Calculated properties

Calculations on a pair made of an interstitial H atom and a vacancy in diamond-cubic Ge (Fd-3m, No. 227) (at the measured lattice, charge -2, spin 1/2, about Cs symmetry, nucleus: Ge with 4 Ge at 2.46 to 2.52 Å, 4.47 Å from the atom with the most spin, mean of 2 alike) with DFT-HSE06 (remark: probably depends on the cell's size; sensitive to the k-mesh; the isotropic part lacks core polarization) yield a principal ⁷³Ge hyperfine value (smallest in size) of -5.03 MHz, a principal ⁷³Ge hyperfine value (middle in size) of -5.08 MHz and a principal ⁷³Ge hyperfine value (largest in size) of -7.45 MHz.
Calculations on a Nb-for-Si substitution in zinc-blende Si0.5Ge0.5 (F-43m, No. 216) (an ordered alloy, charge -1, spin 1, about Td symmetry, nucleus: Ge with 3 Si at 2.38 Å and 1 Nb at 2.53 Å, 2.53 Å from the atom with the most spin, mean of 4 alike) with DFT-HSE06 (remark: the isotropic part lacks core polarization) yield a principal ⁷³Ge hyperfine value (smallest in size) of 15.5 MHz, a principal ⁷³Ge hyperfine value (middle in size) of 15.5 MHz and a principal ⁷³Ge hyperfine value (largest in size) of 17.0 MHz.
Calculations on a pair made of a vanadium-for-Si substitution and a Ge-for-Si substitution in 4H-CSi (4H polytype, charge 0, spin 1/2, on the hexagonal site of Si and the quasi-cubic site of Si, about Cs symmetry, nucleus: Ge with 4 C at 1.95 to 1.97 Å, part of the defect, 3.14 Å from the atom with the most spin) with DFT-HSE06 (remark: the isotropic part lacks core polarization) yield a principal ⁷³Ge hyperfine value (smallest in size) of -0.19 MHz, a principal ⁷³Ge hyperfine value (middle in size) of -0.64 MHz and a principal ⁷³Ge hyperfine value (largest in size) of -0.72 MHz.
Calculations on Hf on Ge's site next to Hf on Ge's site in α-quartz GeO2 (P3121) (charge +1, spin 1/2, about C1 symmetry, nucleus: Ge with 4 O at 1.72 to 1.75 Å, 3.68 Å from the atom with the most spin) with DFT-HSE06 (remark: a lower, rearranged state exists; the isotropic part lacks core polarization) yield a principal ⁷³Ge hyperfine value (smallest in size) of 2.08 MHz, a principal ⁷³Ge hyperfine value (middle in size) of 2.33 MHz and a principal ⁷³Ge hyperfine value (largest in size) of 2.42 MHz.